First-principles data

compound & system & method & remark & substitution energy (against bulk Si and bulk Ni) [eV] \\
\hline
Ni-site Si in amorphous Ni50Ta50 & averaged over sites & RPBE on r2SCAN geometries & not checked against measurements; a learned potential made the glass; only 2 sites gave a value & -0.71 \\